First-principles data

At the r²SCAN+rVV10 level, the reaction [C6H5N]H* + Mo(NMe2)4 → [C6H5N]Mo(NMe2)3* + HNMe2 (Mo(NMe2)4 = tetrakis(dimethylamido)molybdenum) at a full inhibitor layer of aniline (bound by aniline → C6H6N* + ½ H2; 2.6 per nm²), less one molecule per cell, on clean Mo(110) (simulation cell cross-section 1.54 nm²) (remark: not checked against measurements; an unconfirmed saddle; its electronic state is in doubt) shows an activation barrier (from the adsorbed state) of 0.26 eV.
According to RPBE//r²SCAN+rVV10, the reaction O-H* + Ru(EtCp)(NC4H4) → O-Ru(EtCp)* + pyrrole (Ru(EtCp)(NC4H4) = (ethylcyclopentadienyl)(pyrrolyl)ruthenium) on TiN(111), with a full layer of O in the places of the next N, and H on one O in three (0.93 nm² cell) (remark: r2SCAN+rVV10 missed its lab check on barriers; a higher saddle may lie on the way; an unconfirmed saddle) has an activation barrier (from the adsorbed state) of 2.08 eV and a transition-state energy (relative to the separated reactants) of 2.02 eV.
According to ωB97M-V//r²SCAN+rVV10, the etch step (*CH2)2(*O)SiF + HCl(g) → (*CH2)(*O)SiClF + *CH3 (HCl breaking the Si-C back bond; CH2 in place of two of the site's O neighbours) on OH-covered SiO₂ (101) surface (α-cristobalite model) with 4.9 (Si-O)3Si-OH groups per nm² (1.63 nm^2 surface supercell) (remark: r2SCAN+rVV10 missed its lab check on barriers) has an activation barrier (from the adsorbed state) of 2.12 eV, a transition-state energy (relative to the separated reactants) of 1.66 eV and a reverse barrier of 1.68 eV.
According to rev-vdW-DF2//r²SCAN+rVV10, the etch step (*F)3(*O)2(*OH)HfF → the surface without it + HfF4(g) (HfF4 leaving; once the site has reacted with 4 HF) on uncovered amorphous HfO₂ surface (1.19 nm^2 surface supercell) (remark: not checked against measurements; one patch of a glass that a learned potential made; the products lie above the transition state; the saddle covers only part of the step) has an activation barrier of 1.72 eV and an overall barrier (largest rise from any state to a later one, desorption included) of 3.21 eV.
According to rev-vdW-DF2//r²SCAN+rVV10, the reaction OH* + BuSH → SBu* + H2O (BuSH = butanethiol) on a-MoO₃ surface (4.1 OH nm⁻²) representing the native oxide of molybdenum (simulation cell cross-section 1.46 nm²) (remark: r2SCAN+rVV10 missed its lab check on barriers; one patch of a glass that a learned potential made) has an activation barrier (from the adsorbed state) of 0.85 eV and a transition-state energy (relative to the separated reactants) of 0.03 eV.
At the r²SCAN+rVV10 level, the etch step (*Si)2CCl2 + HCl(g) → (*Si)CHCl2 + *SiCl (HCl breaking the C-Si back bond; once the site has reacted with 1 Cl2; C in place of the reacting Si atom) on Si(100)-(2×1), with one Cl on each dimer atom (1.18 nm² cell) (remark: this method missed its lab check on barriers; a lower path may exist; includes the strain of a crowded layer) shows an activation barrier (from the adsorbed state) of 2.18 eV, a transition-state energy (relative to the separated reactants) of 2.02 eV, a reverse barrier of 2.63 eV and an overall barrier (largest rise from any state to a later one) of 2.18 eV.
According to HSE06-D3(BJ)//r²SCAN+rVV10, the etch step *Ti + *OH + HBr(g) → *Ti-Br + H2O(g) (HBr turning OH into H2O) on hydroxylated anatase TiO2(001), with 4.7 terminal OH per nm² (1.28 nm² cell) (remark: not checked against measurements; a barrierless path may exist; a higher saddle may lie on the way; the saddle covers only a later part of the step) has an activation barrier (from the start of the path) of 0.40 eV and a transition-state energy (relative to the separated reactants) of -0.25 eV.
According to PBE0-D3(BJ) on r²SCAN+rVV10 geometries, the reaction Si-N + H2O → Si-OH + H-N of one molecule with one Si-N bond in amorphous SiOCN with 11% H (modelled as Si40O40N18C10H14) (mean over 3 typical bonds) (remark: barely checked against measurements; the glass is a bond-switching model; probably about 0.2 eV too low, to judge by coupled cluster on molecules; at some sites the attacked bond doesn't fully break; at some sites a higher saddle may lie on the way) has an activation barrier (from the molecule's lowest state beside the bond) of 1.97 eV.
According to HSE06-D3(BJ)//r²SCAN+rVV10, the reaction Si2H6(g) → SiH3* + SiH3* (dissociative adsorption) at the two atoms of one dimer (bare Ge and bare Ge) on otherwise H-covered Si0.75Ge0.25(001)-2×1, strained to the lattice of Si (−1.0%) (2.36 nm² cell) (remark: r2SCAN+rVV10 missed its lab check on barriers; one random arrangement of the alloy) has an activation barrier (from the adsorbed state) of 0.28 eV, a transition-state energy (relative to the separated reactants) of -0.32 eV, a reverse barrier of 2.10 eV and an overall barrier (largest rise from any state to a later one) of 0.28 eV.
According to HSE06-D3(BJ)//r²SCAN+rVV10, the reaction Al(CH3)3(g) + NH2* → NH(Al(CH3)2)* + CH4(g) (exchange with a surface group; the two bonds swap partners) at a surface In atom on InN(0001) with co-adsorbed H on surrounding sites (three out of four top-layer atoms carry H, as does an In next to the site, 1.30 nm² simulation cell) (remark: not checked against measurements; other bonds change too; the surface rearranged as it relaxed) has an activation barrier (from the start of the path) of 1.84 eV, a transition-state energy (relative to the separated reactants) of -0.31 eV and a reverse barrier (from the adsorbed products) of 1.19 eV.
At the rev-vdW-DF2//r²SCAN+rVV10 level, the reaction GeH4(g) + Cl* → H* + GeH3Cl(g) (exchange with a surface group; the two bonds swap partners) at a surface Si atom on Cl-covered pseudomorphic Si₀.₅Ge₀.₅(001)-2×1 with the in-plane lattice of Si, film strain −2.0% (periodic surface cell, 2.36 nm²) (remark: not checked against measurements; one random arrangement of the alloy) shows an activation barrier (from the adsorbed state) of 1.40 eV, a transition-state energy (relative to the separated reactants) of 1.29 eV, a reverse barrier (from the adsorbed products) of 1.07 eV and an overall barrier (largest rise from any state to a later one, desorption included) of 1.40 eV.
At the ωB97M-V//r²SCAN+rVV10 level, the reaction O-H* + Ru(tmm)(CO)3 → O-Ru(CO)3(tmm·H)* (Ru(tmm)(CO)3 = tricarbonyl(trimethylenemethane)ruthenium) on W native oxide, modeled as a-WO₃ with 4.1 OH/nm² (simulation cell cross-section 1.46 nm²) (remark: r2SCAN+rVV10 missed its lab check on barriers; one patch of a glass that a learned potential made) shows an activation barrier (from the adsorbed state) of 0.92 eV and a transition-state energy (relative to the separated reactants) of 0.18 eV.
At the HSE06-D3(BJ)//r²SCAN+rVV10 with a ωB97M-V cluster correction level, the etch step (*Ge)3GeH + H2(g) → (*Ge)2GeH2 + *GeH (H2 breaking the Ge-Ge back bond) on Ge(111), with one H on each top Ge atom (1.25 nm² cell) (remark: r2SCAN+rVV10 missed its lab check on barriers) shows an activation barrier (from the adsorbed state) of 2.94 eV, a transition-state energy (relative to the separated reactants) of 2.91 eV and a reverse barrier of 1.91 eV.
According to r²SCAN on r²SCAN+rVV10 geometries, the reaction B-O + HF → B-F + H-O of one molecule with one B-O bond in Si₃₀B₈O₇₂ glass (a borosilicate with cation ratio B:Si = 4:15) (at the bond giving the lowest saddle point located) (remark: barely checked against measurements; the glass is a bond-switching model; probably about 0.2 eV too low, to judge by coupled cluster on molecules) has an activation barrier (from the molecule's lowest state beside the bond) of 0.88 eV.
At the RPBE//r²SCAN+rVV10 level, the reaction C2H5* + H* → C2H6(g) (recombinative desorption) at two bonded surface atoms (Ga-C2H5 and N-H) on otherwise unpassivated GaN(112̄0) surface (periodic surface cell, 1.14 nm²) (remark: r2SCAN+rVV10 missed its lab check on barriers) shows an activation barrier of 1.97 eV and a reverse barrier (from the adsorbed products) of 1.53 eV.
At the rev-vdW-DF2//r²SCAN+rVV10 level, the reaction O-H* + O-Zr(C5H5)(NMe2)2* → (O)2Zr(C5H5)(NMe2)* + HNMe2 (later ligand exchange; following O-H* + ZrCp(NMe2)3 → O-Zr(C5H5)(NMe2)2* + HNMe2; the grafted Zr is bonded to two O of the surface) on a-InGaZnO₄ with 6.9 OH/nm² (periodic surface cell, 1.16 nm²) (remark: r2SCAN+rVV10 missed its lab check on barriers; a higher saddle may lie on the way; may be largely strain; one patch of a glass that a learned potential made) shows an activation barrier of 0.82 eV, a reverse barrier (from the adsorbed products) of 0.57 eV and an overall barrier (largest rise from any state to a later one, desorption included) of 1.43 eV.